amorphous GaZnO_x (Ga/Zn = 2/1), O atom (of a hydroxyl; neighbours Ga at 1.88 Å (which has 4 O), Zn at 2.02 Å (4 O); H at 0.980 Å; 0.98 Å from the defect) at interstitial H (charge +1; as a hydroxyl; nearest metals Ga at 2.4 Å, Zn at 2.4 Å, Ga at 2.6 Å, Ga at 3.1 Å and Ga at 3.3 Å) by r2SCAN ΔSCF (remark: a learned potential made the glass; without the cell's charged background, about 0.2 eV higher per unit of positive charge) => O 1s XPS binding energy shift vs. the mean over O atoms in the defect-free film 1.56 eV
amorphous SiO2 with 4.1 OH groups/nm², N atom (in a molecule with no bond to the surface; bonded to 2 C and Ta; one of 4 alike) of intact adsorbed Ta(NMe2)5, coverage 0.69 per nm² by PBEsol ΔSCF on r2SCAN+rVV10 geometries (remark: not checked against measurements; one small patch, and a learned potential made the glass; the surface is metastable, as it has a lower form; at best metastable, as a reacted form is lower) => N 1s core-level shift vs. N bonded to 2 C and Ta in gas-phase Ta(NMe2)5, averaged over 4 such atoms -0.06 eV
hydroxylated α-Al2O3(0001) (15.3 bridging OH nm⁻²), reaction O-H* + O-Zr(NEtMe)3* → (O)2Zr(NEtMe)2* + HNEtMe (later ligand exchange; following O-H* + Zr(NEtMe)4 → O-Zr(NEtMe)3* + HNEtMe; the grafted Zr is bonded to one O and two OH of the surface), 1.37 nm² cell by RPBE//r2SCAN+rVV10 (remark: r2SCAN+rVV10 missed its lab check on barriers; the path ends above the lowest product, and the step's own rise may be far lower) => largest energy rise from any state to any later state along the reaction coordinate, including product desorption 0.13 eV
In-Ga-Zn oxide (amorphous, 10:1:1 metal atomic ratio), O atom (bonded to 3 In and 1 Zn; 3.52 Å from the defect) at interstitial H (charge -1; as a hydroxyl; nearest metals In at 2.4 Å, In at 2.5 Å, In at 2.7 Å, In at 2.9 Å and Ga at 3.2 Å) by LAK on r2SCAN geometries (remark: such values missed their lab check; a learned potential made the glass; it may ionize in a larger cell; metals trap two of the electrons, and in HSE06 such forms are almost never as stable as charge +1; includes a lasting rearrangement of the glass) => ¹⁷O quadrupolar coupling constant C_Q -3.16 MHz
wurtzite aluminum nitride (P63mc, #186), vacancy–zirconium defect pair (Vac(Al)–Zr(Al)), charge -2, atom: N with 2 Al at 1.80 Å and 1 Zr at 1.93 Å, 1.9 Å from the defect by PBEsol ΔSCF on r2SCAN geometries (remark: such values missed their lab check) => N 1s BE shift vs. pristine crystal -1.96 eV
the reaction CH2CHCCH* → CH2CHCC* + H* on Al-terminated Ni2Al3(10-11) by r2SCAN+rVV10//rev-vdW-DF2 (remark: not checked against measurements) => reaction energy E_rxn, non-interacting separate adsorbates 0.37 eV
C2H4 on an initially clean (110) surface of GaAs, coverage 0.74 per nm², intact by RPBE-D3//r2SCAN+rVV10 (remark: the same calculation in r2SCAN+rVV10 missed its lab check) => E_ad (negative values indicate attraction to the surface) -0.36 eV
the reaction HCOOH* → COOH* + H* on Rh(111) precovered with 1.3 acac per nm², 1.57 nm² cell, acac: acetylacetonate by harmonic transition-state theory on r2SCAN+rVV10//rev-vdW-DF2 (remark: the same calculation in rev-vdW-DF2 missed its lab check on clean surfaces' barriers; any barrier to entering the layer is left out; the slab's lower magnetic state isn't used) => base-10 logarithm of the reaction probability per incident gas molecule at 300 °C, if not blocked by the layer 0.0
HfZrO4 (Pc), F on O's site next to Mg on Hf's site, polar orthorhombic phase, Hf and Zr in alternate (001) planes, charge 0, spin 1/2, on the O site with 1 Hf and 2 Zr at a mean 2.11 Å, about C1 symmetry, nucleus: Zr with 7 O at 2.01 to 2.27 Å, 2.27 Å from the atom with the most spin by DFT-HSE06 (remark: this charge is never the stable one; the isotropic part is numerically unsure by about 3 MHz; the isotropic part lacks core polarization) => ⁹¹Zr Fermi contact term A_iso 8.69 MHz
intermediate of the gas-phase ligand exchange Nb(N(CH3)2)5 + Al(CH3)3 → Nb(N(CH3)2)4(CH3) + Al(N(CH3)2)(CH3)2, singlet, with both the old and the new bonds, off the path by ωB97X-D3(BJ) => S − ΣS(free reactants) at 298 K, 1 bar -236.7 J/(mol K), Nb–H bond length (additional bond between the reactants) 2.38 Å, Mayer bond order of the extra niobium–hydrogen bond connecting the two reactant fragments 0.12, Hirshfeld partial charge summed over the first reactant's atoms 0.25 e
β-Si3N4(0001) with 6.0 NH2/nm² and 6.0 NH/nm², band of the antisymmetric N-H stretch of weakly hydrogen-bonded NH2 bonded to Si (4 modes per cell) at the reacting site before the step N-H* + HfCl4 → N-HfCl3* + HCl, 1.5 nm² cell by DFT-PBEsol (remark: such values missed their lab check in r2SCAN+rVV10) => harmonic vibrational frequency (intensity-weighted average) 3509 1/cm
SiOCN glass (H atomic fraction 11%, model stoichiometry Si40O40N18C10H14), reaction Si-O + HBr → Si-Br + H-O of one molecule with one Si-O bond, at one 1.62 Å bond picked as typical, with the attacked Si bonded to 3 O and 1 N, and the leaving O to 2 Si at an angle of 120° to the bond by transition-state theory on r2SCAN+rVV10 (remark: not checked against measurements; the glass is a bond-switching model; the highest of 2 saddles; the attacked bond doesn't fully break; the search may have missed a lower form; no tunnelling or back reaction) => log10 prefactor (s⁻¹, incl. ZPE term, 25 °C) 12.4, intrinsic rate constant at 400 °C with the molecule in place at the bond (log10 of the value in s⁻¹) -9.7, log10 per-bond rate (s⁻¹, equilibrated with 1 bar of gas, 400 °C) -13.7, log10 prefactor (s⁻¹, incl. ZPE term, 400 °C) 12.3, intrinsic rate constant at 900 °C with the molecule in place at the bond (log10 of the value in s⁻¹) -0.4, log10 per-bond rate (s⁻¹, equilibrated with 1 bar of gas, 900 °C) -5.5
surface reaction MoO2Cl2(ads) + SiI3(ads) → MoO2Cl(ads) + SiClI3(ads) on Si-terminated Mo5Si3(110) by harmonic transition-state theory on RPBE//rev-vdW-DF2 (remark: close to its periodic image, so may depend on the cell's size; the barrier may be far too high, as the top wasn't joined to the reactant; no saddle, as the path falls straight to the products) => log10 of the forward rate constant in s⁻¹ at 200 °C, per site at unit coverages 13.0, log10 of the forward rate constant in s⁻¹ at 300 °C, per site at unit coverages 13.1, log10 of the forward rate constant in s⁻¹ at 400 °C, per site at unit coverages 13.1, common logarithm of the rate constant of the back reaction in s⁻¹ per site, at 300 °C and unit coverages 6.4
short-circuited Ni(001)/PbZr0.5Ti0.5O3(001)/Ni(001) capacitor with a tetragonal P4mm film, 16 cation planes thick, ending in (Zr,Ti)O2 below and PbO above, ordered alloy, fcc Ni strained to fit the film, single domain, polarized away from the top interface by PBEsol on r2SCAN+rVV10 geometries (remark: not checked against measurements; an interface reacted; carriers spilled into the film in r2SCAN+rVV10, so barriers and fields reflect a pinned band edge, not the interface) => normal component of the electric field within the film (negative if directed against the polarisation) -3.7 MV/cm
the reaction MoO2(acac)2(g) + 7 CH3OH(g) → Mo(s) + 13/2 CO2(g) + 21/2 CH4(g), acac: acetylacetonate by r2SCAN+rVV10//rev-vdW-DF2 (remark: this method missed its lab check, putting depositions too far uphill) => ΔE_elec of reaction -5.62 eV, Gibbs reaction energy at 200 °C, all gases at 1 bar each -11.63 eV, Gibbs reaction energy at 300 °C, all gases at 1 bar each -12.72 eV, Gibbs reaction energy at 400 °C, all gases at 1 bar each -13.80 eV
MgO (Fm-3m), B on Mg's site next to Ti on Mg's site, charge -1, Cs symmetry, local vibrational mode: the only one, mainly a stretch of O-B by DFT-r2SCAN (remark: its lab check passed, but had no case like this) => harmonic vibrational frequency shift on substituting ¹⁰B for the defect's ¹¹B 27.0 1/cm, ¹⁶O → ¹⁸O isotope shift of the harmonic frequency for an O atom 1.37 Å from the defect B atom -26.7 1/cm
Si₂=N• dangling bond with added F near the polar-face Si3N4/Al0.25Ga0.75N interface, 1.8 Å into the amorphous Si3N4 from interface 2, the N face, (000-1), of Al0.25Ga0.75N against Si3N4 by HISS (remark: one site in one model; shallow levels aren't counted; a lower structure may be missing; the passivant doesn't stay bonded at the defect; the defect moves or rebonds away from this site; a nearby site is lower; a lower state of another sort isn't counted; the carrier is trapped on other atoms nearby) => energetically favoured charge state with E_F at the top of the Al0.25Ga0.75N valence band 1 e, q(E_F = E_CBM), Al0.25Ga0.75N -2 e
bare rutile GeO2(110), ordered monolayer of the alcohol C4H10O (R-OH → RO* + H*, R = butyl, H* on a surface anion), 2.8 molecules per nm², 1 per cell by rev-vdW-DF2 (remark: this kind of calculation missed its lab check; sensitive to the slab's thickness; such changes were mostly too negative) => coating-induced vacuum level shift without band bending -1.66 eV
clean Ru(0001), reaction TiCl3* → TiCl2* + Cl* (further dissociation; following TiCl4 → TiCl3* + Cl*; the grafted Ti is bonded to three Ru of the surface), 1.01 nm² cell by rev-vdW-DF2//r2SCAN+rVV10 (remark: not checked against measurements; a higher saddle may lie on the way; the forward barrier counts from a state in which a bond has already changed; the saddle covers only a later part of the step; the saddle covers only part of the step; the starting surface has a lower form) => backward reaction barrier 0.23 eV
cubic yttrium oxide (Ia-3, #206), hydrogen–germanium defect pair (H(i)–Ge(Y)), in its lowest form at each charge by DD-r2SCAN (remark: its two charges lie on unlike sites or axes; not checked against measurements) => (+2/0) level relative to the valence band maximum 4.10 eV, pressure coefficient of the (+2/0) transition level relative to the valence band maximum 45 meV/GPa, pressure coefficient of E_C − ε(+2/0) -16 meV/GPa
amorphous In-Ga-Zn oxide (In:Ga:Zn = 1:1:4), O atom (bonded to 1 In, 2 Ga and 1 Zn; 3.77 Å from the defect) at an O vacancy (charge +2; the missing O was bonded to 4 Zn; nearest metals Zn at 1.9 Å, Zn at 2.0 Å, Zn at 2.2 Å, Zn at 2.5 Å and Zn at 3.4 Å) by LAK on r2SCAN geometries (remark: such values missed their lab check; a learned potential made the glass; includes a lasting rearrangement of the glass) => ¹⁷O quadrupolar coupling constant C_Q 3.85 MHz
otherwise clean Si(001)-2×1, reaction CH3* + H* → CH4(g) (recombinative desorption) at facing atoms of two dimer rows (Ge-CH3 and Ge-H), 2.36 nm² cell by HSE06-D3(BJ)//r2SCAN+rVV10 (remark: not checked against measurements; a bare dimer is flat rather than buckled in some state; a state with two lone dangling bonds may have a lower, spin-polarized form; its electronic state is in doubt) => ΔE(ads. products), pre-desorption reaction energy 1.15 eV
homogeneous gas-phase protolytic reaction between SiCl3F and HCl producing SiCl4 and HF by transition-state theory with Eckart tunneling on PBE0-D3(BJ)//ωB97X-D3(BJ) (remark: the same calculation in ωB97M-V missed its lab check on rates) => log10 k_HPL at 100 °C (k in cm³/molecule/s) -36.0, log10 k_HPL at 200 °C (k in cm³/molecule/s) -31.2, log10 k_HPL at 300 °C (k in cm³/molecule/s) -28.0, log10 k_HPL at 400 °C (k in cm³/molecule/s) -25.7
4H-SiC (P63mc), Rh on Si's site, 4H polytype, charge 0, spin 1/2, on the hexagonal site of Si, about Cs symmetry, nucleus: C with 4 Si at 1.88 to 1.89 Å, 4.76 Å from the atom with the most spin by r2SCAN on HSE06 geometries (remark: in a test radical the isotropic part was over 25% off the all-electron value) => ¹³C Fermi contact term a 17.2 MHz, anisotropic ¹³C HFC A_aniso (A∥ = A_iso + 2A_aniso) 1.99 MHz
beta-gallium oxide (C2/m, #12), oxygen–hydrogen defect pair (O(i)–H(i)), net spin 0 μB at charge +1 and 1 μB at charge 0 by DD-r2SCAN (remark: a lower electronic state was found; one charge is never the lowest (negative U); the host also self-traps holes; such values missed their lab check) => vertical emission energy for radiative capture of a hole by the defect in charge state 0 0.18 eV
outward diffusion of O at the Co/Si-terminated CoSi2(110) surface, the most weakly bound atom of an adsorbed layer of 4.9 O atoms/nm² (4 per cell), with the others left on the surface, from its most stable site up to 2.15 Å deep to that on the surface by RPBE + harmonic transition-state theory on rescaled rev-vdW-DF2 geometries and vibrations (remark: not checked against measurements; a whole plane shifted sideways, so it may depend on the slab's size) => log₁₀ k (T = 200 °C, k in s⁻¹) 7.2, log₁₀ k (T = 300 °C, k in s⁻¹) 8.2, log₁₀ k (T = 400 °C, k in s⁻¹) 8.9
(111) surface of aluminum, initially bare, with 1.2 bromine atoms added per square nanometer, recoil ejection of Br from the surface, kick along the outward normal to the Br atom, which has 1 Br-Al bond to the surface and is outermost, 0.83 nm² cell at 0 K, one trajectory after a recoil of 3.66 eV by r2SCAN molecular dynamics => outgoing polar angle θ_out of BrAl at the point of escape 1 °, parallel kinetic energy E_∥ of BrAl on clearing the surface 0.00 eV, internal (rotational + vibrational) kinetic energy of the ejected BrAl as it comes clear 0.81 eV, kinetic energy of the substrate when the BrAl group clears the surface 0.08 eV, displacement of the most displaced slab atom as the departing BrAl clears the surface 0.23 Å
Ia-3 phase of In2O3 with bromine incorporated at 1.04% of its oxygen sites (4.8×10²⁰ dopants per cm³), periodic array of neutral dopants, at the undoped r2SCAN lattice, no spin-orbit coupling by DFT-r2SCAN (remark: not checked against measurements) => host-core-aligned shift of the valence band maximum (VBM) with doping -0.014 eV, retained spectral weight at the valence band maximum (VBM) 97 %, Br contribution to the valence band maximum 1.4 %, shift of the conduction band minimum on doping, referenced to the host atomic cores -0.009 eV, unfolded spectral weight of the conduction band minimum 99 %, Br character at the bottom of the conduction band 0.4 %
In-Ga-Zn oxide (amorphous, 1:1:2 metal atomic ratio), O atom (bonded to 2 Ga and 1 Zn; to 2 Ga without the defect; 3.07 Å from the defect) at an O vacancy (charge +2; the missing O was bonded to 1 In and 2 Zn; nearest metals Zn at 2.0 Å, Zn at 2.4 Å, In at 2.7 Å, Ga at 3.1 Å and Ga at 3.5 Å) by DFT-r2SCAN (remark: not checked against measurements; a learned potential made the glass; without the cell's charged background, about 0.2 eV higher per unit of positive charge; with the core hole its sign may differ) => initial-state O 1s core-level binding energy shift relative to the O average in the defect-free film 0.12 eV, change in the atom's initial-state O 1s binding energy on introducing the defect 0.56 eV
substitutional nitrogen (N_O) with additional hydrogen near the a-Al2O3/a-InGa3Zn2O8 heterointerface, 6.3 Å into the amorphous InGa3Zn2O8 from interface 1 by TASK (remark: one site in one model; shallow levels aren't counted; the passivant doesn't stay bonded at the defect; includes a wider rearrangement of the stack; a more oxidized form may be more stable) => energetically favored charge state with the Fermi level at the top of the valence band of amorphous InGa3Zn2O8 6 e, stable charge state at the CBM of amorphous InGa3Zn2O8 0.00 e
amorphous Na2Si2O5 with one added Ir atom, charge +1, Fermi level at mid-gap, mean over cells' lowest sites by DD-PBE0 on r2SCAN geometries (remark: not checked against measurements; a learned potential made the glass) => solution energy with a gas-phase Ir atom as reference -3.59 eV
(Mg, Ta)-codoped w-GaN with Mg on 16.7% and Ta on 8.33% of cation sites, stress-free, one quasi-random Ga36Mg8Ta4N48 cell, uniform polarization reversal through the layered hexagonal structure by DFT-PBEsol (remark: not checked against measurements) => ΔE_sw (switching barrier) 300.5 meV per formula unit, relative energy of the reversed state (initial state = 0, dopants not redistributed) 4.4 meV per formula unit, half the switched polarization along c 128.6 μC/cm2